Calculated properties

Calculations on an ordered monolayer of the phosphonic acid C8H19O3P (R-PO(OH)2 → RPO3H* + ½ H2, R = octyl) on bare Au(111) (4.58 molecules per nm², 1 per cell) with rev-vdW-DF2 (remark: this kind of calculation missed its lab check; without the herringbone reconstruction) yield a d$_{SAM}$ (top uncoated-surface atom to top adsorbate atom, excl. H) of 11.3 Å.

Calculations on trisilylamine adsorbed on hydroxylated monoclinic ZrO2(-111), with 4.5 bridging OH per nm² (molecular adsorbate, areal density 0.75 nm⁻²) with ωB97M-V//r2SCAN+rVV10 (remark: not checked against measurements) yield an adsorption energy, negative when adsorption is favourable of -1.54 eV.

With r2SCAN on r2SCAN+rVV10 geometries, we obtain for a C atom (in C5H4; bonded to H and 2 C, and to Ru of the surface; C-C 1.41 to 1.47 Å, C-surface Ru 2.46 Å; one of 2 alike) of the adsorbed product of the step C5H5* → C5H4* + H* (earlier: Cp is adsorbed alone) on clean (0001) surface of ruthenium (adsorption density 0.99 nm⁻²) (remark: the product may have lower forms) an atoms-in-molecules (AIM) charge on C in the ground state of -0.17 e, a Bader charge of C with the core hole (hole charge included) of -1.21 e and an extra electrons in the adsorbate's Bader volumes with the core hole relative to the ground state (overestimate of charge transfer) of 0.81.

With r2SCAN, we obtain for an O atom (bonded to 3 Ga; 3.83 Å from the defect) at interstitial H (charge +1; as a hydroxyl; nearest metals Ga at 2.3 Å, Ga at 2.4 Å, Ga at 2.4 Å, Ga at 2.8 Å and Ga at 3.0 Å) in a-Ga$_2$O$_3$ (remark: such values missed their lab check; a learned potential made the glass) a ¹⁷O NMR quadrupolar coupling parameter C_Q of 5.24 MHz and an asymmetry parameter of the nuclear quadrupole interaction of 0.31.

With r2SCAN, we obtain for an O atom (bonded to 2 Ga and 1 Zn; 3.11 Å from the defect) at interstitial H (charge -1; as H on metal; nearest metals Zn at 1.7 Å, In at 1.8 Å, In at 2.8 Å, Ga at 3.3 Å and Zn at 3.5 Å) in a-InGaZnO$_4$ (cooling rate 3 K/ps) (remark: such values missed their lab check; a learned potential made the glass; usually not the lowest form at this charge) a ¹⁷O NMR quadrupolar coupling parameter C_Q of 4.79 MHz and an asymmetry parameter of the nuclear quadrupole interaction of 0.26.

Calculations on the reaction cyclo[CH2CHCHCHCHCH]* → C6H6* + H* on Si-terminated Mo5Si3(110) with r2SCAN+rVV10//rev-vdW-DF2 (remark: the same calculation in rev-vdW-DF2 missed its lab check) yield an activation barrier relative to the adsorbed reactant of 0.85 eV.

Calculations on HfCp2Me2 adsorbed on amorphous Si3N4 with 4.3 NH2 and 4.3 NH per nm² (molecular adsorbate, areal density 0.86 nm⁻²) with rev-vdW-DF2//r2SCAN+rVV10 (remark: not checked against measurements; one small patch, and a learned potential made the glass; the surface is metastable, as it has a lower form) yield an adsorption energy, negative when adsorption is favourable of -0.73 eV.

With r2SCAN+rVV10, we obtain for the reaction MoCl5 → MoCl4* + Cl* at a full inhibitor layer of butylphosphonic acid (bound by BuPO3H2 → PC4H10O3* + ½ H2; 5.4 per nm²), less one molecule per cell, on bare Cu(111) (1.48 nm² cell) (remark: not checked against measurements; the inhibitors move aside, over an unknown barrier; the reference layer relaxed to a lower form) a reaction energy to the adsorbed products, relative to the separated reactants of -1.82 eV.

Calculations on AlH$_2$F on Mo(110) with RPBE//rev-vdW-DF2 (remark: the same calculation in rev-vdW-DF2 missed its lab check on binding energies; some starts fell apart, so it may be short-lived) yield a harmonic-oscillator adsorption free energy at 10 Pa, 200 °C of -1.32 eV, a harmonic-oscillator adsorption free energy at 10 Pa, 300 °C of -1.07 eV and a harmonic-oscillator adsorption free energy at 10 Pa, 400 °C of -0.82 eV.

With rev-vdW-DF2, we obtain for the band of the antisymmetric C-H stretch of CH3 bonded to N (the lower in wavenumber of 2 such; one mode per cell) at the reacting site after the step O-H* + SiMe2(NMe2)2 → O-SiMe2(NMe2)* + HNMe2 on hydroxylated monoclinic HfO2(-111), with 2.3 terminal OH and 2.3 bridging OH per nm² (1.3 nm² cell) (remark: not checked against measurements; the product may have lower forms) a per-cell infrared absorption intensity for light polarized normal to the surface of 4.8 km/mol.

Calculations on Cl on O's site in amorphous In-Zn oxide (In:Zn = 5:1) (at an O site originally bonded to In at 2.04 Å, In at 2.11 Å, In at 2.15 Å) with HSE06 (relaxed in HSE06) (remark: a learned potential made the glass; not checked against measurements; one site in one model) yield a reaction energy E$_r$ for occupying the vacant O site from ½Cl$_2$ (charge state going from 0 to +1, electron chemical potential at the CBM, negative if downhill) of -2.24 eV and a reaction energy E$_r$ for occupying the vacant O site from ½Cl$_2$ (charge state going from +2 to +1, electron chemical potential at the CBM, negative if downhill) of -1.75 eV.

Calculations on the surface step SiCl$_2$OH(ads) → SiCl$_2$(ads) + OH(ads) on CsCl-structured RuSi(110) with mixed Ru/Si termination with r2SCAN+rVV10//rev-vdW-DF2 (remark: not checked against measurements) yield a ΔE of reaction with adsorbates at infinite separation of 0.93 eV.

With HSE06 (relaxed in HSE06), we obtain for one added water molecule (whole or as two hydroxyls) in amorphous In-Ga oxide (In:Ga = 1:1) (at a site beside a void where it rests at charge 0 as two hydroxyls, with O bonded to Ga at 1.87 Å, In at 2.08 Å, and O bonded to Ga at 2.03 Å, In at 2.17 Å) (remark: a learned potential made the glass; not checked against measurements, and a related check on crystals missed; one site in one model) an E$_{2OH}$ − E$_{molecule}$ of -0.30 eV.

With PBEsol on r2SCAN geometries, we obtain for the model's 4 Zr atoms bonded to eight O in the orthorhombic Hf0.5Zr0.5O2 in a stack of orthorhombic Hf0.5Zr0.5O2 between TiN(111) electrodes with 5.6 more O per nm² (remark: atoms' shifts narrowly missed their lab check; one small model of the interface; the oxide has a head-to-head domain wall; the shift's zero is unsure by a few tenths of an eV) a mean initial-state Zr 3d binding-energy shift (relative to the mean line 3 to 5.5 Å from the metal in the orthorhombic Hf0.5Zr0.5O2) of 0.05 eV, a lowest initial-state Zr 3d binding-energy shift (relative to the mean line 3 to 5.5 Å from the metal in the orthorhombic Hf0.5Zr0.5O2) of -0.54 eV and a highest initial-state Zr 3d binding-energy shift (relative to the mean line 3 to 5.5 Å from the metal in the orthorhombic Hf0.5Zr0.5O2) of 0.29 eV.

Calculations on the reaction Si-N + H2O → Si-OH + H-N of one molecule with one Si-N bond in Hf$_2$Si$_2$O$_5$N$_2$ (amorphous) (for a single 1.69 Å bond selected for its low transition-state energy, attacked Si coordinated by 3 O and 1 N, leaving N by 1 Si and 3 Hf at 95°, 97° and 138° to that bond) with rev-vdW-DF2 on r2SCAN+rVV10 geometries (remark: not checked against measurements; a learned potential made the glass; other bonds change too; the search is unsure in glasses with a metal) yield a ΔE(free molecule + empty glass → pre-reaction complex) of -0.60 eV.

Calculations on tetragonal P42/nmc Hf$_{0.5}$Zr$_{0.5}$O$_2$ with N occupying 3.12% of anion sites and compensating V_O on 1.56% of O sites (Hf$_{16}$Zr$_{16}$O$_{61}$N$_2$ SQS supercell, one configuration, matched to the polar phase's (001) plane at 0% biaxial strain, own lowest-energy orientation) with PBEsol (remark: not checked against measurements; the tetragonal cell is distorted, and is tetragonal only on average) yield a tr(ε$_∞$)/3 of 5.43.

With HSE06 on r2SCAN geometries, we obtain for an O atom (bonded to 2 In, 1 Ga and 1 Zn at 1.87 to 2.33 Å) in amorphous In-Ga-Zn oxide (In:Ga:Zn = 3:1:1) (defect-free, quenched sample 1) (remark: such values missed their lab check; a learned potential made the glass) a ¹⁷O NMR quadrupolar coupling parameter C_Q of 4.31 MHz.

Calculations on the cyclo-CH$_2$CH$_2$CH$_2$CH$_2$CH$_2$CH$_2$CH$_2$CH adsorption structure on Rh(111) with rev-vdW-DF2 yield a net charge of the adsorbed species by Bader analysis of -0.06 e, a Δφ on adsorption at 1.01 nm² per adsorbate of -1.01 eV and an ω$_{max}$ of the adsorbate (harmonic) of 2971 cm-1.

Calculations on the ligand transfer F* + SiCl2(CH3)2 → Cl* + SiFCl(CH3)2, which hands Cl to a top Al atom (originally bonded to 5 F) on a-AlF$_3$ (1.39 nm² slab cell) with RPBE//r2SCAN+rVV10 (remark: r2SCAN+rVV10 missed its lab check on barriers; a higher saddle may lie on the way; one site of one small amorphous model; the barrier may be largely the molecule's release from another site) yield an intrinsic barrier from the adsorbed state of 1.22 eV, a TS energy relative to separated reactants of 1.02 eV and a barrier for the reverse step, starting from the adsorbed products of 0.66 eV.

With LAK, we obtain for CrB-type YGe (Cmcm) (r2SCAN structure, axes c < a < b) a (ρ₀λ)_a, constant mean free path of 70.6 ×10⁻¹⁶ Ω m², a ρλ along the b axis at constant λ of 34.1 ×10⁻¹⁶ Ω m², a ρ₀λ product along c (constant mean free path approximation) of 8.36 ×10⁻¹⁶ Ω m² and a ρλ (constant λ, from direction-averaged σ) of 18.4 ×10⁻¹⁶ Ω m².

Calculations on an O vacancy near the interface of SiO$_2$ on a Si$_{0.75}$Ge$_{0.25}$(110) layer strained to the Si lattice (5.5 Å from interface 2 in a-SiO$_2$, coordinated by 2 Si) with TASK (remark: one site in one model; shallow levels aren't counted) yield a lowest-energy charge state over the entire Si$_{0.75}$Ge$_{0.25}$ bandgap of 0.00 e.

Calculations on the gas-phase formation of Ta(HCOO)F$_4$ and HF from TaF$_5$ and HCOOH by protonolysis with PW6B95-D3(BJ)//ωB97X-D3(BJ) (remark: the same calculation in ωB97M-V missed its lab check on activation energies; the saddle lies below the separated products) yield an enthalpy barrier at 298 K with respect to the free reactants on the singlet potential energy surface of -10.4 kJ mol⁻¹.

With r2SCAN+rVV10//rev-vdW-DF2, we obtain for the (211) face of CoSi$_2$ (cobalt disilicide) (Fm$\bar{3}$m, No. 225) (remark: not checked against measurements) a work function of 4.95 eV. Measurements on CoSi2 (Fm-3m) find a work function of 4.4 eV (approximate mid-value of reported values).

With RPBE//rev-vdW-DF2, we obtain for adsorbed Al(N(CH$_3$)$_2$)2F on the Al–Rh-terminated (110) surface of RhAl (remark: the same calculation in rev-vdW-DF2 missed its lab check) a surface binding energy of the adsorbate, E$_b$ (negative if bound) of -1.20 eV and an E$_f$ [Al(s)/CH$_4$(g)/NH$_3$(g)/HF(g)/H$_2$(g) references] of 1.78 eV.